Simulation summary

Crystal & Space group & System & Functional & Remark & Result \\
\hline
Si$_2$CGe(100) & Fmm2 & 5.2-Å-thick slab & TM & - & VBM depth below vacuum 4.93 eV \\
ordered Mg$_{0.5}$Hg$_{0.5}$S(010) & Cm & 9.4-Å-thick slab & HISS & doubtful: the cell's symmetry or starting geometry may have kept it from a lower structure & VBM depth below vacuum 6.66 eV \\
Hf2Se3Te & Pm & neutral O interstitial, 24-atom cell & GW (G0W0@HSE06) & - & theoretical largest gap near E$_F$ 1.244 eV; theoretical E$_{gap}$ (HOMO-LUMO) 1.244 eV \\
beta-Ti$_3$Au & - & Au-site vanadium, 1/8 substitution & r2SCAN & - & near-Fermi-level density of states (DOS, window half-width ≈ 0.4 eV) 1.176 states/eV per atom \\
Pt$_6$Cu$_3$NiAl$_6$ & I4mm & - & PBEsol & - & volume per atom 14.0 Å³/atom \\
Y$_2$RhZn$_6$(11$\bar{2}$0) & P$\bar{3}$m1 & 11.1-Å-thick slab & PBEsol & - & workfunction 4.12 eV \\
Fe$_3$PtPd$_3$Ni$_5$ & Pm & neutral Ni antisite on the Pd site (next to 4 Fe, 3 Ni, 3 Pd and 2 Pt), 24-atom simulation cell, with respect to the elemental phases & LDA & doubtful: it includes the strain energy of another functional's geometry & defect formation enthalpy ΔH$_f$ 0.41 eV \\
BaSrMgPd(11$\bar{2}$0) & R3m & 11.4-Å-thick slab & PBEsol & - & surface formation energy 0.46 J/m2 \\
ZnTe & P6$_4$22 & Zn-site Ge, 1/12 substitution & PBEsol & - & energy of substitution 1.05 eV \\
SrHSBr & P6$_3$mc & - & rev-vdW-DF2 & doubtful: it includes the strain energy of another functional's geometry & formation energy from the elements -1.51 eV/atom \\
VWGeSi$_3$ & P4mm & Ge-site Sb, 1/4 substitution & LDA & - & near-Fermi-level density of states (DOS, window half-width ≈ 0.4 eV) 0.312 states/eV per atom \\
SrMgIn$_3$ & F222 & - & HSE06 & - & Debye temperature (elastic) 248.6 K \\
RbNa5As2 & Immm & - & r2SCAN & doubtful: the gap is so narrow that the bands may be inverted & CBM effective mass 0.09 m₀ \\
TaNbSn(100) & I4mm & 12.3-Å-thick slab & PBEsol & - & workfunction 4.00 eV \\
PdAuIn$_2$(10$\bar{1}$0) & P$\bar{3}$m1 & 14.5-Å-thick slab & r2SCAN & - & mean distance to the closest neighbouring atom 2.723 Å; separation of the film's two opposite outermost atomic planes 12.94 Å; min. internuclear distance 2.687 Å \\
CsLiPbSe2 & C2/m & (001) surface, 9.8 Å film & HSE06 & - & CBM depth below vacuum 1.98 eV \\
Ru$_4$CuAl$_5$ & - & (110)-oriented film, parent-cubic {310} orientation, thickness of about 9 Å, with replacement of the outermost ruthenium by platinum & HSE06 & - & theoretical electronic band gap 0.00 eV \\
LiTaCoGa & F$\bar{4}$3m & - & r2SCAN & doubtful & CBM effective mass 3.12 m₀ \\
Hf$_2$TiS$_5$Se & - & ultrathin sheet & v2-sregTM & - & VBM depth below vacuum 6.22 eV \\
LaRh2P2 & I4/mmm & - & r2SCAN & - & cell parameter a 4.196 Å; c lattice constant 19.30 Å \\
ZrPdNiSn & F$\bar{4}$3m & - & SOGGA & - & near-Fermi-level density of states (DOS, window half-width ≈ 0.4 eV) 0.522 states/eV per atom \\
Ga$_4$AlN$_2$As$_3$ & R3m & neutral As vacancy (site 2 of 3), 30-site supercell & vdW-DF2 & - & near-Fermi-level density of states (DOS, window half-width ≈ 0.4 eV) 0.169 states/eV per atom \\
Ti$_2$TaSi$_6$ & C222 & - & HSE03 & - & near-Fermi-level density of states (DOS, window half-width ≈ 0.2 eV) 0.247 states/eV per atom \\
NbNi$_2$ & I4/mmm & neutral Ni antisite on the Nb site, 27-site supercell & mBEEF & - & near-Fermi-level density of states (DOS, window half-width ≈ 0.4 eV) 0.686 states/eV per atom \\
Co$_2$PtSi$_2$(100) & P4/mbm & 6.6-Å-thick slab & r2SCAN & - & magnetization M 0.40 Bohr magnetons per atom \\
CaLaZn(110) & I4mm & 7.6-Å-thick slab & r2SCAN & - & near-Fermi-level density of states (DOS, window half-width ≈ 0.2 eV) 0.951 states/eV per atom \\
Y$_5$RhAu$_4$(110) & P4/mmm & 7.5-Å-thick slab & HISS & - & theoretical electronic band gap 0.00 eV \\
hexagonal ZrO & P-62m & Rh substituting for Zr (6-fold site), 1 in 18 & PBEsol & - & near-Fermi-level density of states (DOS, window half-width ≈ 0.4 eV) 0.235 states/eV per atom \\
Sc$_6$AlN$_7$ & R$\bar{3}$ & N-site C (next to 6 Sc), 1/14 substitution & r2SCAN & - & cell parameter a 8.340 Å; c lattice constant 7.719 Å; average bond length at the dopant site (6 nearest neighbors) 2.259 Å; volume change per atom 0.879 % \\
GeSc$_2$Te$_4$(100) & I$\bar{4}$m2 & 11.6-Å-thick slab & HSEsol & - & CBM depth below vacuum 4.03 eV \\
TiNbCAs(11$\bar{2}$0) & P$\bar{3}$m1 & 4.9-Å-thick slab & r2SCAN & - & near-Fermi-level density of states (DOS, window half-width ≈ 0.2 eV) 0.506 states/eV per atom \\
Ga2SeTe2 & Cc & As substituting for Se, 1 in 6 & r2SCAN & - & cell parameter a 12.44 Å; lattice constant b 7.115 Å; c lattice constant 7.947 Å; average bond length at the dopant site (2 nearest neighbors) 2.412 Å; volume change per atom -0.143 % \\